Computed values

Calculations on Ge1 Ni9 Sb2 (space group P4/mmm) (uniaxial [001] strain of -1%) with DFT (PBEsol) yield an average volume per atom of 11.9 A^3/atom.